Calculated properties

ωB97M-V//ωB97X-D3(BJ) run on gas-phase dissociation SnMe3(OCH2CF3)⁻ → SnMe2(OCH2CF3) + CH3⁻ (remark: not checked against measurements; the ion is at best metastable; a dipole-bound anion wouldn't show in this basis) finished: ΔE_diss(0 K) = 2.91 eV
ωB97M(2)//PBE0-D3(BJ) run on gas-phase reaction IrCp(CO)(NCMe) → IrCp(CO) + MeCN, NCMe: acetonitrile (remark: not checked against measurements; a ground state's spin is unsure) finished: bond-breaking enthalpy at 298 K = 172.1 kJ/mol
harmonic transition-state theory on RPBE//rev-vdW-DF2 run on Cl abstraction from Cp2ScCl* by AlH(CH3)2* yielding Cp2Sc* and AlH(CH3)2Cl* on the Al/Sc termination of Al3Sc(111) (remark: the path may rise further; only an estimate, as no saddle converged; further bonds break past the saddle) finished: log10 of the forward rate constant in site⁻¹ s⁻¹ at 200 °C and unit coverages = 1.3, log10 of the forward rate constant in site⁻¹ s⁻¹ at 300 °C and unit coverages = 3.3, log10 of the forward rate constant in site⁻¹ s⁻¹ at 400 °C and unit coverages = 4.7, 300 °C reverse rate constant per site at unit coverages, log10(k/s⁻¹) = 7.3
HSE06-D3(BJ)//r²SCAN+rVV10 with a CCSD(T) cluster correction run on (101) face of α-cristobalite (SiO2) bearing 4.9 single silanols (≡Si–OH) per square nanometre, reaction O-SiH2(NEt2)* + NH2 → O-SiH2(NEtCHMe)* + NH3 (hydrogen abstraction by a radical; following O-H* + SiH2(NEt2)2 → O-SiH2(NEt2)* + HNEt2; the grafted Si is bonded to one O of the surface), 1.63 nm² cell (remark: not checked against measurements; depends by tenths of an eV on whether the radical is hydrogen-bonded; depends on whether the radical takes a hydrogen bond) finished: activation energy E_a measured from the adsorbed state = 0.35 eV, transition-state energy relative to the separated reactants = 0.29 eV, E(TS) − E(adsorbed products) = 1.00 eV, effective activation barrier E_eff (maximum height of any state above any preceding state, desorption included) = 0.35 eV
optB88-vdW//r²SCAN+rVV10 run on OH-covered Cu2O(100) (5.6 bridging OH per nm²), a model for native Cu oxide, MoCl5 adsorbed on a full inhibitor layer of butylphosphonic acid (bound by BuPO3H2 + OH* → PC4H10O3* + H2O; 5.6 per nm²), less one molecule per cell,, 1.43 nm² cell (remark: not checked against measurements; its electronic state is in doubt; the adsorbed precursor is ionized, so this holds only at about one per cell; the reference layer relaxed to a lower form) finished: adsorption energy of the intact molecule, negative when bound = -1.27 eV
RPBE//rev-vdW-DF2 run on dissociation AlH2(Me-amd)* → AlH2* + Me-amd* on the Ni(111) surface, Me-amd: N,N'-dimethylacetamidinate (remark: a reactant or product has no intact minimum; further bonds break past the saddle) finished: E_a from the adsorbed reactant = 1.26 eV, apparent activation barrier, referenced to the gas-phase reactant = 0.57 eV
B2GP-PLYP-D3(BJ)//ωB97X-D3(BJ) run on gaseous NiCp, name: (cyclopentadienyl)nickel (remark: this method's mean absolute error is over its lab check's limit) finished: first adiabatic ionization energy = 7.40 eV
HSE run on cubic GaSb, zirconium on the gallium site (Zr_Ga) (remark: an unsure finite-size correction; spin-orbit coupling matters here, and is left out; less sure for a partly filled d or f shell; this method missed its lab check) finished: donor level (+/0) above E_v = 0.35 eV, donor ionization energy (+/0) = 0.53 eV, acceptor ionization energy (0/-) = 0.71 eV, acceptor level (0/-) below E_c = 0.17 eV